PBEsol predicts that the Σ77 (645)[11-2] symmetric tilt grain boundary in bcc W (remark: the same calculation in r2SCAN missed its lab check) has a grain boundary formation energy of 2.594 J/m^2.

RPBE gives the Σ5 (310)[001] symmetric tilt grain boundary in CsCl-type RuAl (remark: not checked against measurements) a grain boundary formation energy of 1.311 J/m^2.

RPBE predicts that the fcc Cu Σ67(337)/[1-10] symmetric tilt GB (remark: the same calculation in r2SCAN missed its lab check; a lower structure may exist; may depend on the cell's size) has a grain boundary formation energy of 0.536 J/m^2.

RPBE gives the Σ25(430)[001] symmetric tilt GB in fcc Ir (remark: the same calculation in r2SCAN missed its lab check) a grain boundary formation energy of 1.631 J/m^2.

PBEsol gives the Σ11 (113)[1-10] symmetric tilt grain boundary in L12 Al3Sc (remark: not checked against measurements) a grain boundary formation energy of 0.504 J/m^2.

RPBE predicts that the Σ37 (743)[-111] symmetric tilt grain boundary in fcc Rh (remark: the same calculation in r2SCAN missed its lab check) has a grain boundary formation energy of 1.248 J/m^2.

r2SCAN gives the Σ19 (532)[-111] symmetric tilt grain boundary in bcc Mo (remark: this method missed its lab check) a GBE of 1.785 J/m^2 and an areal excess volume of 0.19 angstrom.

r2SCAN gives the Σ49 (853)[-111] symmetric tilt grain boundary in fcc Al (remark: this method missed its lab check) a GBE of 0.674 J/m^2 and an areal excess volume of 0.42 angstrom.

r2SCAN gives the Σ13 (431)[-111] symmetric tilt grain boundary in diamond-cubic C (remark: not checked against measurements) a grain boundary formation energy of 3.504 J/m^2 and a volume expansion per unit grain boundary area of 0.08 angstrom.

r2SCAN predicts that the Σ89 (994)[1-10] symmetric tilt grain boundary in bcc Ta (remark: this method missed its lab check; may depend on the cell's size) has a grain boundary formation energy of 1.370 J/m^2 and a volume expansion per unit grain boundary area of 0.14 angstrom.

PBEsol gives the Σ11 (332)[1-10] symmetric tilt grain boundary in diamond-cubic Si (remark: not checked against measurements; may depend on the cell's size) a grain boundary formation energy of 0.367 J/m^2.

r2SCAN gives the asymmetric 27.8° grain boundary (2 -8 7)/(-10 4 1) (Σ13) in fluorite AuAl2 (remark: not checked against measurements; may depend on the cell's size) a GBE of 0.99 J/m^2.

r2SCAN gives the Σ59 (7-13)[11-2] symmetric tilt grain boundary in CsCl-type IrAl (remark: not checked against measurements) a GBE of 1.613 J/m^2 and an areal excess volume of 0.52 angstrom.

PBEsol gives the Σ5 (210)[001] symmetric tilt grain boundary in C11b MoSi2 (remark: not checked against measurements) a grain boundary formation energy of 1.729 J/m^2.

PBEsol predicts that the Σ13 (510)[001] symmetric tilt grain boundary in θ-CuAl2 (remark: not checked against measurements; a lower structure may exist; sensitive to the k-points) has a grain boundary formation energy of 0.491 J/m^2.

PBEsol predicts that a (32-54) twin boundary in MoP with the WC structure (remark: not checked against measurements) has a grain boundary formation energy of 1.824 J/m^2.

r2SCAN predicts that hcp Ru (11-29)[1-100] symmetric tilt boundary (remark: this method missed its lab check) has a GBE of 2.138 J/m^2 and an areal excess volume of 0.32 angstrom.

r2SCAN gives the Σ9 (221)[1-10] symmetric tilt grain boundary in diamond-cubic Ge (remark: not checked against measurements) a grain boundary formation energy of 0.194 J/m^2 and a volume expansion per unit grain boundary area of 0.08 angstrom.

RPBE predicts that the Σ17 (334)[1-10] symmetric tilt grain boundary in CsCl-type RhAl (remark: not checked against measurements; a lower structure may exist) has a grain boundary formation energy of 1.476 J/m^2.

PBEsol gives the Σ33 (714)/[11-2] symmetric tilt boundary of bcc-Nb (remark: the same calculation in r2SCAN missed its lab check) a grain boundary formation energy of 1.352 J/m^2.

PBEsol gives the Sigma 3 (110)/(114)[1-10] asymmetrical tilt GB in ZrN with the NaCl structure (remark: not checked against measurements) a grain boundary formation energy of 1.586 J/m^2.

HSE06 gives the rutile TiO2 (112)[1-10] symmetric tilt grain boundary (remark: not checked against measurements; may depend on the cell's size) a grain boundary formation energy of 0.812 J/m^2.

RPBE predicts that the WC-type WC (33-62) twin boundary (remark: not checked against measurements) has a grain boundary formation energy of 3.742 J/m^2.

r2SCAN gives the (-211) twin boundary in monoclinic ZrO2 (remark: not checked against measurements; a lower structure may exist) a grain boundary formation energy of 1.352 J/m^2 and a volume expansion per unit grain boundary area of 0.24 angstrom.

RPBE gives a (30-31) twin boundary in TaN with the WC structure (remark: not checked against measurements) a grain boundary formation energy of 2.079 J/m^2.

r2SCAN gives the Σ11 (332)[1-10] symmetric tilt grain boundary in CsCl-type NiAl (remark: not checked against measurements) a GBE of 0.906 J/m^2 and an areal excess volume of 0.33 angstrom.

r2SCAN gives the Σ17 (410)[001] symmetric tilt grain boundary in fluorite NiSi2 (remark: not checked against measurements; a lower structure may exist) a GBE of 1.1 J/m^2 and an areal excess volume of 0.41 angstrom.

r2SCAN gives Σ3 (111)/(111)[1-10] symmetric tilt GB of fcc Ag (remark: this method missed its lab check; sensitive to the k-points) a grain boundary formation energy of 0.007 J/m^2 and a volume expansion per unit grain boundary area of 0.01 angstrom.